Formula & Symmetry & Case & Functional & Remark & Surface formation energy [J m⁻²] \\
\hline
(11$\bar{2}$0)-oriented trigonal SrRuNiO$_6$ surface & P312 & 10.0 Å film & DFT (r2SCAN) & - & 0.76 \\
(1 0 0)-oriented tetragonal LaRuNAs surface & P4/nmm & 6.1 Å film & DFT (PBEsol) & - & 1.52 \\
Cu2InAlTe4 & I-42m & (100) surface, 9.1 Å film & DFT (PBEsol) & - & 0.56 \\
(1 0 0)-oriented tetragonal Pu$_2$Ni$_2$Sn surface & P4/mbm & 10.5 Å film & PET-OMat-S (machine-learned potential) & not the ground state & 1.21 \\
ScTiIr & Pnma & (100) surface, 9.7 Å film & DFT (PBEsol) & - & 1.96 \\
(1 0 1)-oriented tetragonal U$_2$N$_2$Te surface & I4/mmm & 11.0 Å film & mBEEF & doubtful: it includes the strain energy of another functional's geometry & 1.00 \\
(0 0 1)-oriented cubic MgV$_4$S$_8$ surface & F$\bar{4}$3m & 14.6 Å film & DFT (LDA) & doubtful: it includes the strain energy of another functional's geometry & 0.46 \\
(0 1 0)-oriented orthorhombic TiSn$_2$ surface & Fddd & 4.8 Å film & DFT (PBEsol) & - & 1.01 \\
(1 1 0)-oriented CsCl-type OsAl surface & - & 6.4 Å film & optB88-vdW & - & 2.51 \\
(1 0 0)-oriented tetragonal CaIr$_2$GaSi surface & P4/nmm & 8.2 Å film & hybrid DFT (HSE06) & doubtful: it includes the strain energy of another functional's geometry & 1.61 \\
(0 0 1)-oriented monoclinic VSnS$_4$ surface & P2$_1$/c & 12.4 Å film & vdW-DF-cx & doubtful: it includes the strain energy of another functional's geometry & 0.51 \\
Pd2Bi & Cmc21 & (010) surface, 18.2 Å film & PET-MAD-S 1.6 (machine-learned potential) & - & 0.84 \\
orthorhombic Ti$_2$C (dititanium carbide) & Pnma & (1 0 0) face, 9.9 Å film & DFT (LDA) & doubtful: it includes the strain energy of another functional's geometry & 3.07 \\
(1 0 1)-oriented tetragonal Nb$_2$MoGa$_2$ surface & P4/mbm & 10.9 Å film & DFT (r2SCAN) & - & 2.46 \\
(1 0 0)-oriented tetragonal CaCo$_2$P$_2$ surface & P4/nmm & 3.8 Å film & DFT (r2SCAN) & doubtful & 1.06 \\
rhombohedral Bi$_2$S$_3$ (bismuth trisulfide) & R$\bar{3}$c & (0001) face, 12.4 Å film & DFT (LDA) & - & 0.46 \\
(1 0 0)-oriented monoclinic In$_2$Al$_3$P$_2$As$_3$ surface & C2 & 18.2 Å film & hybrid DFT (HSE06) & - & 1.06 \\
(11$\bar{2}$0)-oriented rhombohedral Ba$_2$Pd$_6$GaAl surface & R$\bar{3}$ & 6.6 Å film & DFT (r2SCAN) & doubtful: it includes the strain energy of another functional's geometry & 1.07 \\
(1 0 0)-oriented tetragonal Ag$_4$Cu surface & P4/nmm & 8.6 Å film & DFT (r2SCAN) & - & 1.15 \\
(1 1 0)-oriented tetragonal Y$_5$Au$_4$Al surface & P4/mmm & 5.0 Å film & DFT (LDA) & - & 1.43 \\
AlNbO4 & P2/c & (001) surface, 7.3 Å film & DFT (r2SCAN) & - & 1.62 \\
Sr2MgZnBi4 & I-4m2 & (100) surface, 4.5 Å film & HISS & doubtful: it includes the strain energy of another functional's geometry & 0.42 \\
(1 1 0)-oriented NaCl-type tin(II) selenide surface & - & 8.4 Å film & optB88-vdW & - & 0.34 \\
(1 0 0)-oriented monoclinic SrSnS$_2$ surface & P2$_1$/m & 8.4 Å film & r2SCAN+D3(BJ)-ATM & - & 0.53 \\